Computed values

When Ca₃Ag₂Zn₄ (C2/m, #12) is calculated with r²SCAN, the perceptual lightness L* is 87, the CIELAB a* is -2, the b* coordinate in CIELAB colour space is 6 and the CIELAB chroma is 6.
When ZrCu₄Ge₂ (P4₂/mnm, #136) is calculated with r²SCAN, the perceptual lightness L* is 75, the CIELAB a* is 1, the b* coordinate in CIELAB colour space is 1 and the CIELAB chroma is 2.
When Ca₂Ge₂Bi (P4/mbm, #127) is calculated with r²SCAN+rVV10, the perceptual lightness L* is 79, the CIELAB a* is -7, the b* coordinate in CIELAB colour space is 2 and the CIELAB chroma is 7.
When Sc3AgZn8 (R3m) is calculated with r²SCAN, the perceptual lightness L* is 81, the CIELAB a* is 4, the b* coordinate in CIELAB colour space is 6 and the CIELAB chroma is 7.
When SrZn₂Sb₂ (P-3m1, #164) is calculated with r²SCAN+rVV10, the perceptual lightness L* is 73, the CIELAB a* is -1, the b* coordinate in CIELAB colour space is -3 and the CIELAB chroma is 3.
We ran r²SCAN on WNiRh₂ (I4/mmm, #139) and found that its perceptual lightness L* is 81, its CIELAB a* is 2, its b* coordinate in CIELAB colour space is -4 and its CIELAB chroma is 4.
We ran r²SCAN on Y₂Ni₃PtIn₂ (P3m1, #156) and found that its perceptual lightness L* is 78, its CIELAB a* is -2, its b* coordinate in CIELAB colour space is 7 and its CIELAB chroma is 7.
We ran r²SCAN on TiVMoPt (F-43m, #216) and found that its perceptual lightness L* is 84, its CIELAB a* is -3, its b* coordinate in CIELAB colour space is 0.00 and its CIELAB chroma is 3.
When Zr4GaAsN2 (P-6m2) is calculated with r²SCAN, the perceptual lightness L* is 77, the CIELAB a* is 3, the b* coordinate in CIELAB colour space is -4 and the CIELAB chroma is 4.
When YAu (Pnma, #62) is calculated with r²SCAN, the perceptual lightness L* is 77, the CIELAB a* is 0.00, the b* coordinate in CIELAB colour space is 8 and the CIELAB chroma is 8.
When Ca₂ZrPt₃Ge₄ (P-4m2, #115) is calculated with r²SCAN, the perceptual lightness L* is 78, the CIELAB a* is -1, the b* coordinate in CIELAB colour space is 6 and the CIELAB chroma is 6.
When MgNiPtIn (F-43m, #216) is calculated with r²SCAN, the perceptual lightness L* is 78, the CIELAB a* is -3, the b* coordinate in CIELAB colour space is 1 and the CIELAB chroma is 3.